DFT results

| formula | space group | system | method | remark | highest Γ-point phonon frequency [cm^-1] |
|---|---|---|---|---|---|
| Y3Si2C2 | I4/mmm | on the lattice of U3Si2C2 | r2SCAN | without LO-TO splitting | 893 |
| KNa2YCl6 | R3, #146 | - | MACE-MPA-0 (machine-learned potential) | without LO-TO splitting | 247 |
| ScPtNS | P4/mmm, #123 | - | PBEsol | without LO-TO splitting | 359 |
| La2PbTiO6 | R3, #146 | - | SevenNet-0 (machine-learned potential) | without LO-TO splitting | 596 |
| Sc6Ga2N | Fm-3m, #225 | - | HSE06 | without LO-TO splitting | 497 |
| V3CuN | Pm-3m, #221 | - | PET-OMat-S (machine-learned potential) | without LO-TO splitting | 757 |
| Fe5BGe2 | I4/mcm | - | PBEsol | without LO-TO splitting | 501 |
| C7H10N2O2 | P-1, #2 | - | PET-MAD-S 1.6+D3(BJ) (machine-learned potential) | without LO-TO splitting | 3302 |
| Ti3Cu | Pm-3m, #221 | - | r2SCAN | without LO-TO splitting | 267 |
| TaRhCoPt | Pmmm, #47 | - | SevenNet-0 (machine-learned potential) | without LO-TO splitting | 201 |
| VCu3 | Pmmn, #59 | - | HSE06 | without LO-TO splitting | 273 |
| YZnIn | P-62m, #189 | - | PET-MAD-S 1.6 (machine-learned potential) | without LO-TO splitting | 192 |
| Nb6MnTl | Pm-3, #200 | - | PET-OMat-S (machine-learned potential) | without LO-TO splitting | 272 |
| Mg2Fe3In | R-3m, #166 | - | LDA | without LO-TO splitting | 305 |
| ordered ZnS0.75Te0.125Se0.125 | Pm, #6 | - | Stillinger-Weber (force field) | without LO-TO splitting | 454 |
| vanadium hemicarbide | P-3m1, #164 | - | SevenNet-l3i5 (machine-learned potential) | without LO-TO splitting | 614 |